First-principles data

GaAu2Mg [Fm-3m, No. 225] / DFT (PBEsol) / c44: 34.75 GPa / ν_H: 0.445
Sn2Hg2SeTe3 [Cmmm] / PET-OMAD-S (machine-learned potential) / lowest ω_opt(Γ) (< 0 if imaginary): 10.13 cm-1
AlBaGe [P-6m2, No. 187] / DFT (PBEsol) / V/N: 27.5 Å3/atom
Fe3As2O8 [P-1] / MACE-MPA-0 (machine-learned potential) (remark: without LO-TO splitting) / top zone-centre optical mode: 802 cm-1
Ag3AuZn [Cm, No. 8], Cm order with 56% unlike pairs / PET-MAD-S 1.6 (machine-learned potential) / total energy with respect to the Cm configuration with 100% unlike-atom pairs: 11.12 meV per atom
BiAu2Cs4P [Amm2, No. 38] / DFT (r2SCAN) / formation energy: -0.57 eV atom⁻¹
In2Sc6BN [P4/mmm, No. 123] / DFT (r2SCAN) / calculated band gap: 0.00 eV
SnMnNa2O4 [P2/m, No. 10], spins ferromagnetic / DFT (r2SCAN) / a-axis length: 5.535 angstrom / unit-cell parameter b: 3.176 angstrom / c-axis lattice parameter: 5.689 angstrom / density: 4.980 g/cm^3 / average nearest-neighbor distance: 2.175 angstrom / lattice angle β of the conventional cell: 109.0 degrees